Compound & Case & Functional & Remark & E$_{diss}$ at 0 K [eV] \\
\hline
formation of the O⁺ fragment ion from gaseous OsO$_{2}$Cl⁺ by neutral loss of OsOCl & - & ωB97M-V//ωB97X-D3(BJ) & not checked against measurements; includes a large, rough spin-orbit shift & 9.53 \\
gas-phase unimolecular decomposition of the ZrCl$_{3}$(NC$_{4}$H$_{8}$) cation to the ZrCl$_{3}$ cation and neutral NC$_{4}$H$_{8}$ & ligand: pyrrolidino & ωB97M-V//ωB97X-D3(BJ) & not checked against measurements & 3.44 \\
gas-phase dissociation Co(allyl)(CO)2⁻ → Co(CO)2 + allyl⁻ & - & ωB97M-V//ωB97X-D3(BJ) & not checked against measurements; the double hybrid and the other functionals disagree & 2.69 \\
the gas-phase dissociation NMe3⁺ → NMe2⁺ + CH3 & parent molecule: trimethylamine & ωB97M-V//ωB97X-D3(BJ) & not checked against measurements; a ground state's spin is unsure; the ion is taken intact, though it has a lower isomer & 4.38 \\
F⁻ formation from gas-phase SF$_{4}$Cl⁻ by neutral loss of SF$_{3}$Cl & - & ωB97M-V//ωB97X-D3(BJ) & not checked against measurements & 2.87 \\
the gas-phase dissociation GaClI2⁻ → GaClI + I⁻ & - & ωB97M-V//ωB97X-D3(BJ) & not checked against measurements & 1.91 \\
formation of the Cl⁺ fragment ion from gaseous TaCl$_{4}$⁺ by neutral loss of TaCl$_{3}$ & - & ωB97M-V//ωB97X-D3(BJ) & not checked against measurements; a ground state's spin is unsure; spin-contaminated & 10.00 \\
gas-phase unimolecular decomposition of the Mo(C$_{2}$H$_{4}$)(CO)$_{3}$ cation to the Mo(C$_{2}$H$_{4}$)(CO)$_{2}$ cation and neutral CO & - & ωB97M-V//ωB97X-D3(BJ) & not checked against measurements; far from the other functionals; a ground state's spin is unsure & 1.49 \\
the gas-phase dissociation MoI2⁺ → MoI + I⁺ & - & ωB97M-V//ωB97X-D3(BJ) & not checked against measurements; includes a large, rough spin-orbit shift & 4.47 \\
removal of one neutral chlorine atom from gaseous WClBr₃⁻ to leave WBr₃⁻ & - & ωB97M-V//ωB97X-D3(BJ) & not checked against measurements & 4.16 \\
the gas-phase dissociation SiHBr2⁺ → SiHBr + Br⁺ & - & ωB97M-V//ωB97X-D3(BJ) & not checked against measurements & 6.63 \\
the gas-phase dissociation GaBr3(NHMe2)⁺ → GaBr3 + HNMe2⁺ & - & ωB97M-V//ωB97X-D3(BJ) & not checked against measurements & 0.44 \\
the gas-phase dissociation AlMe(OMe)⁻ → AlMe + OCH3⁻ & - & ωB97M-V//ωB97X-D3(BJ) & not checked against measurements & 2.88 \\
the gas-phase dissociation InH2Br⁻ → InHBr + H⁻ & - & ωB97M-V//ωB97X-D3(BJ) & not checked against measurements & 3.28 \\
gas-phase dissociation Si(CH2Ph)(OMe)3⁺ → Si(OMe)3 + CH2Ph⁺ & - & ωB97M-V//ωB97X-D3(BJ) & not checked against measurements & 2.93 \\
gas-phase dissociation Si(OH)(OEt)2⁻ → Si(OH)(OEt) + OEt⁻ & - & ωB97M-V//ωB97X-D3(BJ) & not checked against measurements & 2.60 \\
rearranged PbOCl⁺ → PbCl⁺ + O (gas phase) & - & ωB97M-V//ωB97X-D3(BJ) & not checked against measurements & 1.73 \\
gas-phase dissociation Sn(NMe2)⁻ → Sn⁻ + NMe2 & - & ωB97M-V//ωB97X-D3(BJ) & not checked against measurements & 1.98 \\
gas-phase dissociation TaO(OMe)⁺ → Ta(OMe) + O⁺ & - & ωB97M-V//ωB97X-D3(BJ) & not checked against measurements & 14.43 \\
the gas-phase dissociation Si(GeH3)F3⁺ → Si(GeH3)F2⁺ + F & - & ωB97M-V//ωB97X-D3(BJ) & not checked against measurements & 3.69 \\
formation of the F⁺ fragment ion from gaseous BrF$_{5}$⁺ by neutral loss of BrF$_{4}$ & - & ωB97M-V//ωB97X-D3(BJ) & not checked against measurements & 6.89 \\
gas-phase dissociation Zn(OtBu)⁺ → Zn + OtBu⁺ (rearranged) & - & ωB97M-V//ωB97X-D3(BJ) & not checked against measurements; unsure, as CCSD(T) disagrees; the ion is at best metastable & -0.97 \\
the gas-phase dissociation InF3(thf)⁻ (in loosely held pieces) → InF3⁻ + THF & thf: tetrahydrofuran & ωB97M-V//ωB97X-D3(BJ) & not checked against measurements & 0.39 \\
gas-phase dissociation InMe(SH)⁻ → InMe⁻ + SH & - & ωB97M-V//ωB97X-D3(BJ) & not checked against measurements & 3.63 \\
the gas-phase dissociation CrOF3⁺ → CrF3 + O⁺ & - & ωB97M-V//ωB97X-D3(BJ) & not checked against measurements; unsure, as CCSD(T) disagrees; the double hybrid and the other functionals disagree & 5.64 \\
gas-phase dissociation GaMe(SiMe3)⁻ → Ga(SiMe3)⁻ + CH3 & - & ωB97M-V//ωB97X-D3(BJ) & not checked against measurements & 2.45 \\
gas-phase dissociation MoCpCl(CO)3⁺ → MoCp(CO)3 + Cl⁺ & - & ωB97M-V//ωB97X-D3(BJ) & not checked against measurements & 8.82 \\
gas-phase fragmentation of the SCl⁻ anion to S⁻ and atomic Cl & - & ωB97M-V//ωB97X-D3(BJ) & not checked against measurements & 3.36 \\
H⁻ formation from gas-phase HCNH⁻ by neutral loss of HNC & parent molecule: iminomethyl radical & ωB97M-V//ωB97X-D3(BJ) & not checked against measurements & 0.97 \\
the gas-phase dissociation TaCl4(NEtMe)⁻ → TaCl4 + NEtMe⁻ & - & ωB97M-V//ωB97X-D3(BJ) & not checked against measurements & 4.72 \\
gas-phase elimination of the SH⁻ anion from V(SH)$_{4}$⁻ to leave V(SH)$_{3}$ & - & ωB97M-V//ωB97X-D3(BJ) & not checked against measurements; unsure, as CCSD(T) disagrees & 3.32 \\
F⁻ formation from gas-phase GaHF$_{2}$⁻ by neutral loss of GaHF & - & ωB97M-V//ωB97X-D3(BJ) & not checked against measurements & 3.05 \\